formula & symmetry & method & remark & result \\
\hline
NiCoRuGe6 & P3m1 & GGA-PBEsol & - & volume per atom 15 Å3/atom \\
ordered Si0.25Ge0.75 & P3m1 & GFN1-xTB (tight binding) & without LO-TO splitting & ω_max(Γ) 324 1/cm \\